According to PET-OMat-S (machine-learned potential), Cu2Hf3Si4 [C2/m, no. 12] has a V/N of 15.5 Å3/atom.